First-principles data

Task: estimate the HSE06-D3(BJ)//r²SCAN+rVV10 result for the etch step H(g) → H (on the site's neighbour N), with none of the surface's bonds parted (the first reaction of H• near the Si-N back bond (to *NH) of (*N)2(*NH)SiF) on a-Si<sub>3</sub>N<sub>4</sub> slab carrying 4.3 F and 4.3 NH per nm² of surface (near the site: one N that starts bonded to H at 1.01, Si at 1.69 and Si at 1.71 Å, 1.16 nm² cell) (remark: this method missed its lab check on barriers; another bond may react more easily; its edge-sharing tetrahedra may be unusually reactive; one patch of a glass that a learned potential made; one site of one small amorphous model; semilocal DFT tends to lower or remove radicals' barriers; the surface is metastable, as it has a lower form).
Answer: activation energy E<sub>a</sub> with respect to the adsorbed reactant state 0.84 eV, ΔE<sub>TS</sub> vs. isolated reactants 0.82 eV, reverse barrier height 1.56 eV and overall barrier height (largest energy of any state relative to any preceding state) 0.84 eV